Computed values

rhombohedral PbCsF3 by DFT (r2SCAN) -> density 5.97 g/cm^3, energy relative to the most stable decomposition products -15 meV/atom, cohesive energy E_c 3.93 eV atom⁻¹; vs lab value: PbCsF3 (Pm-3m): density = 6 g/cm³
CdPd2La2 (space group P4/mbm) by DFT (r2SCAN) -> density 8.10 g/cm^3, energy relative to the most stable decomposition products -21 meV/atom, cohesive energy E_c 4.22 eV atom⁻¹, density of states at the Fermi level 0.62 per eV per atom
NbTaCsSe4 (space group Pmm2) by DFT (r2SCAN) -> density 6.12 g/cm^3, energy relative to the most stable decomposition products -2 meV/atom, cohesive energy E_c 4.78 eV atom⁻¹, density of states at the Fermi level 0.42 per eV per atom
Sr3SbBO3 (0001) (space group P6_3/mmc) by r²SCAN+rVV10 (remark: may be polar) -> specific surface energy 1.15 J/m^2
TaNaTe2 (space group Cm) by hybrid DFT (HSE06) -> theoretical smallest direct gap 1.00 eV
Pt5Si2 (311) (space group C2/c) by DFT (r2SCAN) -> E_vac − E_F 5.33 eV
Al2Ba (space group P4/nmm) by DFT (PBE) -> density 3.61 g/cm^3, energy relative to the most stable decomposition products -1 meV/atom, cohesive energy E_c 3.17 eV atom⁻¹, density of states at the Fermi level 0.31 per eV per atom
ScTlS2 (space group P6_3/mmc) by r²SCAN+rVV10 -> density 5.71 g/cm^3, cohesive energy E_c 4.79 eV atom⁻¹
Cu4Cs3Se4 (space group P2/m) by DFT (PBE) -> density 4.88 g/cm^3, energy relative to the most stable decomposition products 8 meV/atom, cohesive energy E_c 3.05 eV atom⁻¹, density of states at the Fermi level 0.22 per eV per atom
Cs2Ba2Mg3C6O18 (0001) (space group R-3) by DFT (r2SCAN) -> VBM depth below vacuum (semi-local functional) 2.51 eV, semi-local DFT electron affinity (EA) -1.19 eV
cubic Rb3Sb (311) by r²SCAN+rVV10 (remark: perhaps lowered by a distortion) -> specific surface energy 0.35 J/m^2
InTlO2Br2 (010) (space group P2/c) by r²SCAN+rVV10 -> VBM depth below vacuum (semi-local functional) 7.44 eV, semi-local DFT electron affinity (EA) 5.82 eV
Pa9Na (space group C2/m) by DFT (r2SCAN) -> net magnetization 0.00 μB per atom
CuNdSi (space group I4_1md) by DFT (PBEsol) -> ΔH_f -0.62 eV atom⁻¹
OsMg (space group P4/nmm) by DFT (PBE) -> V/N 17.0 Å3/atom
Pt2MgSi (10-12) (space group P6_3/mmc), another termination by DFT (r2SCAN) -> specific surface energy 1.45 J/m^2
KTl2InCl4 (space group I4/mmm) by r²SCAN+rVV10 -> net magnetization 0.00 μB per atom
LaHfRh2 (space group Cmcm) by r²SCAN+rVV10 -> net magnetization 0.00 μB per atom
Ga4SrO7 (space group C2/c) by DFT (r2SCAN) -> ΔH_f -2.30 eV atom⁻¹
Al2LuGdO6 (space group Pmn2_1), H at an interstitial site by DFT (r2SCAN) -> ΔM_tot of the cell on adding one H atom -1 Bohr magnetons
Er4Cu(C2O4)2(HPO3)4(OH)·7H2O (space group P1) by an optimally tuned hybrid (remark: 4f levels left out) -> theoretical bandgap energy 5.46 eV
CdZnTe2 (space group I-42d) by DFT (r2SCAN) -> V/N 31.7 Å3/atom
Ca2P2Se6 (space group R-3) by DFT (r2SCAN) -> net magnetization 0.00 μB per atom
GaTlCl4 (space group I-42m) by r²SCAN+rVV10 -> m*_DOS,e 9.20 m₀, minimum directional electron effective mass 2.46 m₀, heaviest principal electron mass 3.17 m₀, energy of the next band above the CBM at the same k-point, relative to the CBM 1.03 eV, hole density-of-states effective mass 1.31 m₀, m_h* along the lightest direction 0.72 m₀